Calculated properties

| Compound | Symmetry | Case | Functional | Remark | Result |
|---|---|---|---|---|---|
| C₂CrNb | #187 | - | MACE-MPA-0 (machine-learned potential) | - | atomic volume 10 Å³/atom |
| Pb2TeSe | P4/mmm | - | WC | doubtful: it includes the strain energy of another functional's geometry | mixing energy relative to PbTe and PbSe in the Fm3̄m structure 33.35 meV per atom |
| La2Al2I | P63/mmc | neutral I interstitial, 40-atom cell, from the pure elements | PET-MAD-S 1.6 (machine-learned potential) | - | formation energy E_f 0.4 eV |
| In₆SSe₅ | #8 | - | r²SCAN+rVV10 | - | harmonic mean of the directional hole effective masses 0.231 m₀ |
| Cd2ZnS2Se | P3m1 | neutral S vacancy (site 3 of 4), 36-atom cell, from the pure elements | DFT-PBEsol | - | formation energy E_f 2.9 eV |
| MgTiO₃ (magnesium titanate) | - | neutral O vacancy in a sheet, 30-atom simulation cell | DFT-r2SCAN | doubtful | CBM depth below vacuum 3.1 eV |
| ordered BiSbSe₀.₅Te₂.₅ | - | neutral Te-on-Sb antisite (next to 6 Te) in a sheet, 20-atom simulation cell | RPBE | doubtful | work function φ 4.4 eV |
| ordered Cd₀.₅Zn₀.₅S(112̄0) surface | #160 | film 7.9 angstroms in thickness | DFT (LDA) | - | theoretical minimum direct band gap 1.852 eV |
| Mo2SeSTe2 | - | sheet | DFT (LDA) | doubtful | CBM depth below vacuum 4.7 eV |
| Al4GaP4Sb | Cm | - | DFT-PBE | - | atomic volume 22 Å³/atom |
| VSe₂ (vanadium diselenide) | - | Br-on-Se substitution in a sheet, 7.14% Br doping | DFT-PBE | doubtful | work function φ 5.0 eV |
| ordered PbS₀.₅Se₀.₅(1 1 0) surface | #99 | film 18.4 angstroms in thickness | DFT (LDA) | - | ionization potential (IP) 4.8 eV |
| alpha-cesium chloride(1 1 0) surface | #221 | film 14.4 angstroms in thickness | revPBE | doubtful: it includes the strain energy of another functional's geometry | γ_surf 0.1 J m-2 |
| Ga₂NP(112̄0) surface | #160 | film 5.3 angstroms in thickness | DFT-PBEsol | - | average nearest-neighbor distance ⟨dNN⟩ 2.008 Å; film thickness (nucleus to nucleus) 4.334 Å; shortest nearest-neighbor distance 1.861 Å |
| PdPtTe2Se2 | P3m1 | S substituting for Se (next to 3 Pt), 12.5% S | DFT-PBEsol | - | unit-cell edge length a 3.899 Å; lattice constant c 9.770 Å; avg. dopant–NN distance (3 neighbors) 2.475 Å; lattice volume change on a per-atom basis -0.837 % |
| TiSiN2O | P21 | - | RPBE | - | theoretical largest eigenvalue gap in the neighborhood of the Fermi level 2.507 eV; theoretical highest occupied to lowest unoccupied eigenvalue gap 2.507 eV |